Crystal & Symmetry & System & Method & Remark & Result \\
\hline
one additional Ni atom in an amorphous borosilicate network with four B atoms per 15 Si atoms & - & charge +1, mean over cells' lowest sites & r2SCAN & this method missed its lab check; the glass is a bond-switching model & distance from Ni to its nearest neighbor 2.03 Å \\
argutite (germanium(IV) oxide) & - & nitrogen at the oxygen position paired with nitrogen at the oxygen position (N_O–N_O), charge +2, C1 symmetry, atom: one of the defect's two N, with 1 N and 2 Ge as neighbours & r2SCAN & - & ωE (stiffest axis, all other atoms clamped) 1213 cm^-1; middle principal Einstein frequency of the atom with the rest of the lattice held fixed 706 cm^-1; Einstein-oscillator wavenumber ν̃_E for one atom vibrating along its axis of smallest force constant in an otherwise rigid lattice 469 cm^-1 \\
tetragonal SrTiO3 & I4/mcm & Mg on Ti's site next to a vacancy of O, charge +1, spin 1/2, on the O site with 4 Sr and 2 Ti at a mean 2.49 Å, about C1 symmetry, nucleus: O with 2 Ti at 1.90 to 2.05 Å and 2 Sr at 2.62 to 2.68 Å, 2.85 Å from the atom with the most spin & DD-PBE0 on HSE06 geometries & this charge is never the stable one; some of the distortion may be the host's own & ¹⁷O Fermi contact term -4.37 MHz; ¹⁷O dipolar hyperfine coupling T (A∥ = a_iso + 2T) -5.89 MHz; ¹⁷O quadrupolar coupling constant CQ -1.30 MHz; net spin within the atom's Voronoi cell 0.035 electrons \\
amorphous In-Zn-O with In:Zn = 1:1 & - & In atom (bonded to 6 O and 1 H; to 6 O without the defect; 2.07 Å from the defect) at an O vacancy holding two H (charge 0; as two H on metals; the missing O was bonded to 2 In and 2 Zn; nearest metals Zn at 2.0 Å, In at 2.1 Å, Zn at 2.5 Å, In at 2.7 Å and In at 3.4 Å) & HSE06 on r²SCAN geometries & such values missed their lab check, which had only other elements; a learned potential made the glass; the structure isn't a minimum in HSE06 & C_Q (e²qQ/h) of ¹¹⁵In -243 MHz \\
silanol-bearing (4.9 single SiOH per nm²) α-cristobalite SiO2(101) given 2.5 HCl per nm² & - & one impact of a neutral 25 eV Ar atom, incident along the normal, on a line that passes 1.64 Å from O 0.3 Å below the top and 1.97 Å from H at the top, slab at 0 K & RPBE on r²SCAN geometries & not checked against measurements; a longer run might end differently; one trajectory, not a mean & E_final − E_initial (relaxed slab + outgoing species at rest vs. untouched slab + free projectile) 0.52 eV \\
dissociation of adsorbed Si2H6 into 2 adsorbed SiH3 on Mo(321) at a Cl precoverage of 7.2 nm⁻² & - & 1.11 nm² cell & harmonic transition-state theory on RPBE//rev-vdW-DF2 & the layer rearranges into a higher form than its reference, and a lower one may exist; an adsorbed state may be short-lived; it may split as it lands; only an estimate, as no saddle converged; the reactant is unbound in this method, so this means little & log10 kf(200 °C) in s⁻¹ 10.2; log10 kf(300 °C) in s⁻¹ 10.6; log10 kf(400 °C) in s⁻¹ 10.9 \\
amorphous Ga-Zn oxide (Ga:Zn = 5:1) & - & O atom (bonded to 3 Ga; 2.49 Å from the defect) at interstitial H (charge -1; as a hydroxyl; nearest metals Zn at 2.5 Å, Ga at 2.5 Å, Ga at 2.5 Å, Ga at 2.6 Å and Ga at 2.8 Å) & r2SCAN & not checked against measurements; a learned potential made the glass; metals trap two of the electrons; includes a lasting rearrangement of the glass; without the cell's charged background, about 0.2 eV higher per unit of positive charge; with the core hole its sign may differ & ΔEB(O 1s, initial state) with respect to the pristine-film O average -0.09 eV; defect-induced initial-state shift in the O 1s binding energy of the same atom -0.55 eV \\
Ge(110) surface with each topmost Ge atom bonded to one H atom & - & etch step (*Ge)(*GeH)2GeBr + HF(g) → (*Ge)(*GeH)GeBrF + *GeH2 (HF breaking the Ge-Ge chain bond), 1.36 nm² cell & transition-state theory on rev-vdW-DF2//r²SCAN+rVV10 & r2SCAN+rVV10 missed its lab check on barriers & common logarithm of the rate in s⁻¹ per empty site for crossing the barrier from the gas at 1 Torr and 25 °C -29.3; common logarithm of the rate in s⁻¹ per empty site for crossing the barrier from the gas at 1 Torr and 250 °C -15.4; common logarithm of the rate in s⁻¹ per empty site for crossing the barrier from the gas at 1 Torr and 600 °C -7.8; decadic logarithm of the barrier-crossing rate constant in s⁻¹ from the adsorbed state at 25 °C -24.1; decadic logarithm of the barrier-crossing rate constant in s⁻¹ from the adsorbed state at 250 °C -8.6 \\
parallel bilayer of CdI2-type CaCl2 with its upper layer shifted 7/12 of the cell's long diagonal from AbC CaB stacking & - & sites lettered from the bottom, anions in capitals, AbC AbC is at 1/3 & r²SCAN+rVV10 & not checked against measurements & total energy referenced to the AbC AbC stacking order -1.03 meV per unit cell; interlayer separation measured between the facing planes of atoms 3.005 Å \\
bixbyite yttrium sesquioxide & - & silicon at the yttrium position paired with calcium at the yttrium position (Si_Y–Ca_Y), charge -1, spin 1/2, on the Y site with 6 O at a mean 2.28 Å and the Y site with 6 O at a mean 2.28 Å, about C1 symmetry & PBEsol on HSE06 geometries & this charge is never the stable one & net unpaired spin on all calcium atoms combined 0.00 electrons; net unpaired spin on all oxygen atoms combined 0.39 electrons; net unpaired spin on all silicon atoms combined 0.01 electrons; net unpaired spin on all yttrium atoms combined 0.60 electrons \\
amorphous Ga-Zn-O with Ga:Zn = 1:1 & - & O atom (neighbours Ga at 1.92 Å (which has 4 O), Ga at 1.92 Å (4 O), Zn at 2.14 Å (4 O), Zn at 2.15 Å (5 O); 5.27 Å from the defect) at an O vacancy holding one H (charge 0; as H on metal; the missing O was bonded to 2 Ga and 1 Zn; nearest metals Ga at 1.9 Å, Ga at 2.0 Å, Zn at 3.4 Å, Ga at 3.7 Å and Ga at 3.7 Å) & HSE06 on r²SCAN geometries & a learned potential made the glass; this form is never the stable one in HSE06 & Ns↑ − Ns↓ in the atom's PAW sphere 0.009 electrons; α minus β p-electron population in the atom's PAW sphere 0.036 electrons \\
bare monoclinic HfO2(-111) & - & N atom (in C6H18N3Sn; bonded to 2 C and Sn) of the adsorbed product of the step Sn(NMe2)4 → Sn(NMe2)3* + NMe2*, coverage 0.76 per nm² & r²SCAN+rVV10 & the product may have lower forms & r(N-C) 1.45 Å; r(N-Sn) 2.03 Å; height relative to the topmost heavy atom of the surface before adsorption 2.9 Å \\